Simulation summary

compound; space group; case; method; remark; result
clean Cu(111); -; "reaction HfCp(NMe2)3 → C11H22HfN3* + H* (by C-H scission; HfCp(NMe2)3 = (cyclopentadienyl)tris(dimethylamido)hafnium) at a full inhibitor layer of hexanethiol (bound by HexSH → C6H13S* + ½ H2; 6.1 per nm²), 1.48 nm² cell"; r2SCAN+rVV10; "not checked against measurements; a surface atom is drawn up, over an unknown barrier; from a constrained structure, not a true saddle; its electronic state is in doubt"; "ΔETS (vs. separated reactants) 4.65 eV; activation barrier from the adsorbed state 5.16 eV; shift of the transition-state energy by the inhibitor, inhibited less uninhibited surface, each at its best site 5.29 eV"
amorphous multicomponent oxide with In, Ga and Zn cations in a mole ratio of 1:3:2; -; "Zn atom (bonded to 4 O; 2.24 Å from the defect) at interstitial H (charge +1; as a hydroxyl; nearest metals Zn at 2.2 Å, Zn at 2.4 Å, Ga at 2.4 Å, Zn at 2.5 Å and Zn at 2.5 Å)"; LAK on r2SCAN geometries; "such values missed their lab check; a learned potential made the glass"; C_Q(⁶⁷Zn) 36.7 MHz
gas-phase EI fragmentation S2Cl2 + e⁻ → [SSCl]⁺ + Cl + 2e⁻; -; parent molecule: disulfur dichloride; CCSD(T)//ωB97X-D3(BJ); not checked against measurements; thermochemical threshold Eth(0 K) 11.12 eV
amorphous In-Ga-Zn oxide (In:Ga:Zn = 3:2:1); -; "In atom (neighbours O at 2.03, 2.06, 2.10, 2.21 and 2.30 Å; nearest metal Ga at 3.13 Å; 2.44 Å from the defect) at an O vacancy (charge +1; the missing O was bonded to 3 In; nearest metals In at 2.1 Å, In at 2.4 Å, In at 3.2 Å, In at 3.3 Å and Ga at 3.5 Å)"; LAK on r2SCAN geometries; "a learned potential made the glass; it may ionize in a larger cell; this form is never the stable one in HSE06"; "atomic s spin population ρs in the PAW sphere 0.017 electrons; p-electron spin moment of the atom within its PAW sphere 0.007 electrons; d-orbital spin population in the atom's PAW sphere 0.004 electrons"
bare Rh(111); -; "Cl atom (in Cl2Si; bonded to Si) of reacted SiH2Cl2 (split into Cl2Si (on Rh) and 2 × H (on Rh)), coverage 1.01 per nm²"; r2SCAN on r2SCAN+rVV10 geometries; other products may be lower; "ground-state QTAIM charge of Cl -0.73 e; Bader charge on core-ionised Cl, counting the hole's positive charge -0.06 e; gain in QTAIM electron population of the adsorbate due to the core hole (exaggerates the charge transfer) 0.80"
Zr(NMe2)4 adsorbed on α-cristobalite SiO2(101) with 2.4 OSiMe3 and 2.4 OH per nm²; -; coverage 0.61 per nm², intact; r2SCAN+rVV10; "not checked against measurements; one of several forms of this termination"; ΔE_ads (negative means binding) -0.85 eV
dissociative (e,2e) reaction of gas-phase LaCl3(C2H4) leading to neutral LaCl2(C2H4) and the Cl⁺ ion; -; -; CCSD(T)//ωB97X-D3(BJ); not checked against measurements; thermochemical threshold Eth(0 K) 17.73 eV
Mo(110) + 8.0 F nm⁻² (terrace); -; etch step *MoF4 + *F → MoF5(g) (the Mo is an adatom, and takes F from the terrace), 1.12 nm² cell; r2SCAN+rVV10; not checked against measurements; ΔEr to the lowest-energy adsorbed product found 0.51 eV
gas-phase reaction Mo(NtBu)2(NMe2)2 → Mo(NtBu)2H(NMe2) + MeN=CH2; -; -; transition-state theory on r2SCAN-D4//PBE0-D3(BJ); not checked against measurements; "base-10 logarithm of the high-pressure limiting rate constant (in s⁻¹) at 200 °C -8.1; base-10 logarithm of the high-pressure limiting rate constant (in s⁻¹) at 300 °C -4.4; base-10 logarithm of the high-pressure limiting rate constant (in s⁻¹) at 400 °C -1.8"
gas-phase reaction Ru(C2H5)Cp(CO)2 + Si(OH)(NH2)3 → Ru(OSi(NH2)3)Cp(CO)2 + C2H6; -; "second reactant: a molecular model of a silanol on nitride; surface modeled: silicon nitride"; PW6B95-D3(BJ)//ωB97X-D3(BJ); not checked against measurements; molar reaction enthalpy ΔrH at T = 298 K -5.4 kJ mol⁻¹
reaction Mo((CH3)3CN)2(N(CH3)2)(NH2)* + H* → Mo((CH3)3CN)2(NH2)* + HN(CH3)2* on Mo/N-terminated β-Mo2N(001); -; -; rev-vdW-DF2; "this method missed its lab check; the program warned about an electronic state; the saddle is only one stage's, and another may be higher; DFT didn't follow the whole path"; transition-state energy relative to the separately adsorbed reactants 1.65 eV
AlCl3 on defective single-layer MoS2 (unsupported), with 1 in 16 S sites of the top S layer vacant; -; coverage 0.72 per nm², intact; rev-vdW-DF2//r2SCAN+rVV10; "not checked against measurements; counts from the monomer, though the vapour can be largely dimers"; ΔE_ads (negative means binding) -0.79 eV
Y–Zr pair (neutral atoms, isolated); -; lowest electronic state found, head-on collision, by centre-of-mass energy; scalar-relativistic MP2; "not checked against measurements; far from CCSD(T), as second order isn't enough"; minimum internuclear distance at a collision energy of 10 eV 1.646 Å
Al; Fm-3m, No. 225; suspended (111)-oriented film, 2.3 nm in thickness,, 10 atomic layers; PBEsol on rescaled r2SCAN geometries; not checked against measurements; "excess energy with respect to bulk at 0 K 0.084 eV atom⁻¹; energy relative to bulk, normalised to the nominal surface area (T = 0 K) 0.96 J/m2"
amorphous Al2O3 with 7.2×10¹⁴ OH/cm²; -; "reaction O-H* + MoO2Cl2 → O-MoO2Cl* + HCl at a full inhibitor layer of pyridine (bound by pyridine → pyridine*; 0.9 per nm²), 1.11 nm² cell, gas at 10 Pa"; transition-state theory on optB88-vdW//r2SCAN+rVV10; "not checked against measurements; one patch of a glass that a learned potential made; the slab has a lower form; with estimated vibrations"; "Arrhenius activation energy of the surface reaction starting from the adsorbed state at 400 °C 0.80 eV; base-10 logarithm of the unimolecular rate constant from the adsorbed state in s⁻¹ at 400 °C 7.2; log10 of the reactive sticking coefficient at 400 °C 0.0"
CHCHNH adsorbed on the (010) surface of NiSi with mixed Ni/Si termination (lattice parameters b < a < c); -; -; optB88-vdW//rev-vdW-DF2; the same calculation in rev-vdW-DF2 missed its lab check; formation energy E_f with respect to gaseous CH4, NH3 and H2 1.37 eV
amorphous multicomponent oxide with In, Ga and Zn cations in a mole ratio of 4:2:3; -; "O atom (neighbours Ga at 1.81 Å (which has 4 O), Ga at 1.85 Å (4 O), Zn at 2.13 Å (4 O), In at 2.35 Å (6 O); 3.1 Å from the defect) at an O vacancy (charge +2; the missing O was bonded to 1 In, 1 Ga and 2 Zn; nearest metals Zn at 2.3 Å, Zn at 2.3 Å, Ga at 2.9 Å, Ga at 3.2 Å and In at 3.7 Å)"; LAK ΔSCF on r2SCAN geometries; "not checked against measurements; a learned potential made the glass; includes a lasting rearrangement of the glass; without the cell's charged background, about 0.2 eV higher per unit of positive charge"; O 1s chemical shift in binding energy, referenced to the average of all O sites in the defect-free film 1.26 eV
bare W(110); -; "reaction [C8H19O3P]* + Mo(CO)6 → [C8H19O3P]Mo(CO)5* + CO at a full inhibitor layer of octylphosphonic acid (bound by OctPO3H2 → PC8H18O3* + ½ H2; 5.4 per nm²), 1.48 nm² cell"; rev-vdW-DF2//r2SCAN+rVV10; "not checked against measurements; from a constrained structure, not a true saddle"; "ΔETS (vs. separated reactants) 6.84 eV; activation barrier from the adsorbed state 7.31 eV"
wz-AlN:Sr,Sn with 8.33% Sr and 8.33% Sn as percentages of all cation sites; -; stress-free, one quasi-random Al40Sr4Sn4N48 cell; DFT (LDA); -; longitudinal acoustic velocity along c (open circuit) 9.08 km/s
AlMe2Cl adsorbed on bare rutile SnO2(110); -; coverage 0.78 per nm², intact; r2SCAN+rVV10; at best metastable, as a reacted form is lower in r2SCAN+rVV10; "deformation energy of the surface 0.60 eV; adsorbate distortion energy 1.18 eV; interaction energy (E_int) of the distorted fragments, adsorbate and surface -4.75 eV; nonlocal correlation contribution to the adsorption energy (dispersion) -0.40 eV"
the gas-phase dissociation Ge(OMe)3 → Ge(OMe)2 + OCH3; -; -; B2GP-PLYP-D3(BJ)//ωB97X-D3(BJ); not checked against measurements; bond dissociation energy D_0 1.52 eV
the gas-phase dissociative electron attachment e⁻ + CF3COMe → CF3 + CH3CO⁻; -; parent molecule: 1,1,1-trifluoroacetone; CCSD(T)//ωB97X-D3(BJ); not checked against measurements; thermochemical threshold Eth(0 K) 3.20 eV
Pt single atom + V_S(top) + V_S(bottom), nearest pair, in free-standing 1T-HfS2 monolayer; -; -; HSE06+rVV10 on r2SCAN+rVV10 geometries; "not checked against measurements; leaving the opening costs more"; out-of-plane migration barrier through the layer from the landing site 1.45 eV
InGaZnO4 in the amorphous state; -; "O atom (bonded to 2 Ga and 1 Zn; 3.88 Å from the defect) at interstitial H (charge -1; as a hydroxyl; nearest metals In at 2.4 Å, Zn at 2.5 Å, Ga at 2.6 Å, Zn at 2.9 Å and In at 3.0 Å)"; DFT-r2SCAN; "such values missed their lab check; a learned potential made the glass; the structure isn't a minimum in HSE06; it may ionize in a larger cell; metals trap two of the electrons, and in HSE06 such forms are almost never as stable as charge +1"; "C_Q (e²qQ/h) of ¹⁷O 5.32 MHz; EFG asymmetry parameter η 0.61"
InGaZnO4 (R3m) with [Ge_Zn] = 7.7×10²⁰ cm⁻³ (6.25% of all Zn sites); -; crystal with Ga and Zn in separate layers, periodic array of neutral dopants, at the undoped r2SCAN lattice, no spin-orbit coupling; TASK on r2SCAN geometries; not checked against measurements; EF − EC 1.341 eV
gas-phase dissociative electron attachment e⁻ + MoO(Me-amd)2 → Mo(Me-amd)2 + O⁻; -; Me-amd: N,N'-dimethylacetamidinato; PBE0-D3(BJ)//ωB97X-D3(BJ); not checked against measurements; thermochemical threshold Eth(0 K) 5.37 eV
AlNi; Pm-3m, No. 221; Si_{Al}; PBEsol on r2SCAN geometries; not checked against measurements; E_sol(Si), μ_Si = E_bulk(Si), μ_Al = E_bulk(Al) 0.13 eV
Si(001)-2×1 with H background coverage around the reaction site and one As atom just beneath that site; -; reaction Si2H6(g) → SiH3* + SiH3* (dissociative adsorption) at the two atoms of one dimer (bare Si and bare Si), 2.36 nm² cell; HSE06-D3(BJ)//r2SCAN+rVV10; not checked against measurements; "binding energy before reaction (negative if bound) -0.64 eV; reaction energy ΔE, separated reactants → product -1.86 eV"
Ru; P63/mmc; Ni on Ru's site at the coherent twin boundary on (10-12); DFT-r2SCAN; -; "Ni Bader charge, tighter site in the fault plane -0.02 e; shortest Ni–neighbor bond length on the tighter site in the fault plane 2.501 Å; net atomic charge of Ni from Bader analysis, far from the fault 0.02 e; nearest-neighbor distance of Ni far from the fault 2.628 Å; relaxation volume far from the fault -2.4 Å³"
monoclinic HfO2; P2_1/c, No. 14; F_{O}, charge 0, spin 1/2, on the O site with 3 Hf at a mean 2.08 Å, about C1 symmetry, nucleus: O with 4 Hf at 2.12 to 2.28 Å, 2.13 Å from the atom with the most spin; DFT-HSE06; -; "oxygen-17 hyperfine interaction tensor eigenvalue closest to zero 2.35 MHz; ¹⁷O A-tensor eigenvalue of intermediate magnitude 3.64 MHz; ¹⁷O HFC principal value Aii (greatest in magnitude) -18.4 MHz; core-polarization contribution to the ¹⁷O isotropic hyperfine coupling constant 4.17 MHz"
SrPdTl2; Cmcm; r2SCAN structure, axes a < c < b; DFT-r2SCAN; -; "G/A (ballistic) across (001) 0.460 ×10¹⁵ S/m²; G/A (ballistic) across (100) 0.533 ×10¹⁵ S/m²; G/A (ballistic) across (010) 0.392 ×10¹⁵ S/m²; G/A (ballistic) across (110) 0.519 ×10¹⁵ S/m²; G/A (ballistic) across (101) 0.511 ×10¹⁵ S/m²; G/A (ballistic) across (011) 0.461 ×10¹⁵ S/m²"
Ca–Se pair (neutral atoms, isolated); -; lowest electronic state found, head-on collision, by centre-of-mass energy; scalar-relativistic PBE0; not checked against measurements; "minimum internuclear distance at a collision energy of 1 eV 1.861 Å; minimum internuclear distance at a collision energy of 3 eV 1.779 Å; minimum internuclear distance at a collision energy of 10 eV 1.598 Å; minimum internuclear distance at a collision energy of 30 eV 1.339 Å; minimum internuclear distance at a collision energy of 100 eV 1.043 Å; minimum internuclear distance at a collision energy of 300 eV 0.779 Å"